First-principles data

We ran r²SCAN+D3(BJ) on Sn3ZrS7Te (P3m1) and found that its lowest ω_opt(Γ) (< 0 if imaginary) is 17.53 cm-1.
When ScGe2SbSeS4 (Cm) is calculated with r²SCAN, the volume is 24.0 Å³/atom.
When Cd3S4Sn (I-42m, No. 121) is calculated with r²SCAN+SOC, the volume is 27.3 Å³/atom.
We ran HSE on CaCoH6Na (F-43m, No. 216) and found that its theoretical E_g is 4.48 eV.
We ran GGA-PBEsol on NiSiTa (F-43m, No. 216) (+1% biaxial strain in the (001) plane) and found that its theoretical E_g is 0.00 eV.
When Mg4GeS5 (I4) is calculated with GGA-PBEsol, the electron band mass is 0.18 m_0.
When Cu8Ni (I4/mmm, No. 139) is calculated with SOGGA, the formation energy per atom is 0.00 eV atom⁻¹.
We ran HSE on Zr2TaNb5S12 (P1) and found that its D_calc is 4.745 g/cm^3, its average nearest-neighbor distance ⟨d_NN⟩ is 2.432 angstrom, its length of lattice vector a is 7.816 angstrom, its b-axis length is 7.818 angstrom, its cell length c is 7.822 angstrom and its average distance from the S site to its first coordination shell is 2.524 angstrom.
When F3RbTa (Pm-3m, No. 221) (-1.5% biaxial strain in the (001) plane) is calculated with PET-OMAD-S (machine-learned potential), the strain energy E_s is 3.463 meV per atom and the average in-plane normal stress (+ tensile, − compressive) is -2.543 GPa.
When AgNi4 (Immm, No. 71) is calculated with GAM, the near-Fermi-level density of states (DOS, window half-width ≈ 0.4 eV) is 1.513 states/eV per atom, the spin polarization P close to the Fermi level is -77.86 % and the largest atomic spin magnetic moment is 0.729 μ_B.
We ran GGA-PBEsol on AlO4W (C2/m, No. 12) (-0.5% biaxial strain in the (010) plane) and found that its lowest ω_opt(Γ) (< 0 if imaginary) is 150.7 cm-1.
We ran DFT-LDA on AlO6Pb2Ta (Fm-3m, No. 225) (at 6 GPa) and found that its theoretical E_g is 2.63 eV.